First-principles data

Crystal; Symmetry; Functional; Result
As6 Hf1 Pu2 Sr3; C2/m; r2SCAN+rVV10; "Pu 6d electron count per atom (filled states) 2.5; Pu 5f electron count per atom (filled states) 5.1; centroid of the occupied Pu 5f PDOS (E_VBM = 0) -1.43 eV; Hf 5d electron count per atom (filled states) 2.7; As 4s electron count per atom (filled states) 1.6; centroid of the occupied As 4s PDOS (E_VBM = 0) -9.80 eV"
Nb4SiBi2; I4/mcm; r²SCAN; "Bi 6p electron count per atom (filled states) 3.4; occupied Bi 6p band centre relative to EF -3.49 eV"
Si1 Ta2 Zr1; Cmcm; r²SCAN; "Zr 4d electron count per atom (filled states) 3.1; occupied Zr 4d band centre relative to EF -1.72 eV; Ta 5d electron count per atom (filled states) 4.0; occupied Ta 5d band centre relative to EF -1.92 eV; Si 3p electron count per atom (filled states) 3.0; occupied Si 3p band centre relative to EF -3.37 eV"
Ag7 Al3 Zn2; P2/m; r²SCAN; "Ag 4d electron count per atom (filled states) 9.8; occupied Ag 4d band centre relative to EF -5.37 eV; Zn 3d electron count per atom (filled states) 10; occupied Zn 3d band centre relative to EF -7.81 eV; Al 3p electron count per atom (filled states) 2.7; occupied Al 3p band centre relative to EF -3.78 eV"
Al1 Gd3 Mn1 S7; P6₃; r²SCAN; "Gd 5d electron count per atom (filled states) 1.8; Gd 4f electron count per atom (filled states) 7.1; centroid of the occupied Gd 4f PDOS (E_VBM = 0) -5.04 eV; Mn 3d electron count per atom (filled states) 5.3; centroid of the occupied Mn 3d PDOS (E_VBM = 0) -2.68 eV; Al 3p electron count per atom (filled states) 1.6"
Cu1 Rh2 Ti3; P4/mmm; r²SCAN; "Ti 3d electron count per atom (filled states) 2.8; occupied Ti 3d band centre relative to EF -2.42 eV; Rh 4d electron count per atom (filled states) 8.3; occupied Rh 4d band centre relative to EF -3.65 eV; Cu 3d electron count per atom (filled states) 9.6; occupied Cu 3d band centre relative to EF -3.56 eV"
Ag2 Ca5 Ga1; I4/mcm; r²SCAN; "Ag 4d electron count per atom (filled states) 9.9; occupied Ag 4d band centre relative to EF -5.20 eV; Ga 4s electron count per atom (filled states) 1.7; occupied Ga 4s band centre relative to EF -5.74 eV; Ga 4p electron count per atom (filled states) 3.6; occupied Ga 4p band centre relative to EF -1.14 eV"
Sr2Pd3PtBi4; P-4m2; r2SCAN+rVV10; "Pd 4d electron count per atom (filled states) 9.4; occupied Pd 4d band centre relative to EF -3.09 eV; Pt 5d electron count per atom (filled states) 9.2; occupied Pt 5d band centre relative to EF -3.07 eV; Bi 6s electron count per atom (filled states) 1.8; occupied Bi 6s band centre relative to EF -11.28 eV"
Ag8 Ga1 Zn4; C2/m; r²SCAN; "Ga 4p electron count per atom (filled states) 3.0; occupied Ga 4p band centre relative to EF -3.36 eV"
Cu1 F6 La1; R-3m; r²SCAN; "F 2p electron count per atom (filled states) 5.6; centroid of the occupied F 2p PDOS (E_VBM = 0) -2.04 eV"
Au1 Hf4 N2 S1; P-6m2; r²SCAN; "S 3p electron count per atom (filled states) 4.5; occupied S 3p band centre relative to EF -6.02 eV"
Br1 Cl1 O2 Sr2 Zn1; I4mm; r²SCAN; "Zn 3d electron count per atom (filled states) 9.9; centroid of the occupied Zn 3d PDOS (E_VBM = 0) -6.20 eV; O 2p electron count per atom (filled states) 5.4; centroid of the occupied O 2p PDOS (E_VBM = 0) -2.97 eV; Br 4p electron count per atom (filled states) 5.7; centroid of the occupied Br 4p PDOS (E_VBM = 0) -3.79 eV"